First-principles data

HSE06 hybrid DFT run on AgCdO₄V [Pnma] finished: computed smallest direct gap = 3.63 eV, computed band gap with SOC = 3.49 eV
r²SCAN+rVV10 run on ClKPaTe₂ [P2₁/m] finished: computed smallest direct gap = 0.76 eV, computed band gap with SOC = 0.59 eV
HSE06 hybrid DFT run on Zn₂P₄O₁₂·8H₂O [P-1] finished: computed smallest direct gap = 7.11 eV, computed band gap with SOC = 6.96 eV
HSE06 hybrid DFT run on ordered In₁.₅Al₀.₅F₃ [Fmmm] finished: computed smallest direct gap = 1.85 eV, computed band gap with SOC = 1.75 eV
HSE06 hybrid DFT run on F₄Na₂Pd [P2₁/c] finished: computed smallest direct gap = 3.68 eV, computed band gap with SOC = 3.61 eV
HSE06 hybrid DFT run on O₁₃S₄Sr [C2/c] finished: computed smallest direct gap = 7.05 eV, computed band gap with SOC = 7.05 eV
HSE06 hybrid DFT run on Br₂Ca₆ClN₃ [P-3m1] finished: computed smallest direct gap = 3.54 eV, computed band gap with SOC = 3.54 eV
HSE06 hybrid DFT run on Cl₆CsSnTm [P312] (remark: 4f levels left out) finished: computed smallest direct gap = 4.90 eV, computed band gap with SOC = 4.63 eV, computed min. direct gap (incl. SOC) = 4.63 eV
HSE06 hybrid DFT run on CrF₅Mg [P2₁/c] finished: computed smallest direct gap = 4.90 eV
HSE06 hybrid DFT run on CaCsS₄V [P2₁/m] finished: computed smallest direct gap = 2.48 eV, computed band gap with SOC = 2.37 eV
HSE06 hybrid DFT run on Sn3SeS3 [P21/m] finished: computed smallest direct gap = 0.18 eV, computed band gap with SOC = 0.18 eV, computed min. direct gap (incl. SOC) = 0.18 eV
HSE06 hybrid DFT run on Cl₅GaPa [C2/c] finished: computed smallest direct gap = 3.29 eV
HSE06 hybrid DFT run on RbBa2P5O15 [Pc] finished: computed smallest direct gap = 7.18 eV, computed band gap with SOC = 7.14 eV
HSE06 hybrid DFT run on Cl₂IY [C2/m] finished: computed smallest direct gap = 4.58 eV, computed band gap with SOC = 4.16 eV, computed min. direct gap (incl. SOC) = 4.34 eV
HSE06 hybrid DFT run on BiDyPd [F-43m] (remark: 4f levels left out) finished: computed smallest direct gap = 0.24 eV
r2SCAN meta-GGA run on HgO₄Rb₆ [P6₃mc] finished: computed smallest direct gap = 1.65 eV, computed band gap with SOC = 1.56 eV